{"compound": "Si", "system": "N on a lattice site (N_Si), net charge -1, off-centre N in the optimised geometry", "method": "PBEsol", "remark": "from a small supercell, whose images affect the defect strongly", "distance r(N–Si) to the 3 nearest Si atoms adjacent to N or to its site before relaxation [Å]": 1.84, "nitrogen–silicon separation for the 4th closest Si in the combined coordination environment of N and its unrelaxed site [Å]": 3.01}
{"compound": "β-Si3N4", "space_group": "P6_3/m", "system": "6h nitrogen site", "method": "HSE06", "N-Si bond length (3 nearest Si atoms) [Å]": 1.73, "force constant k of the N–Si stretch (3 nearest Si atoms) [eV/Å²]": 15.9}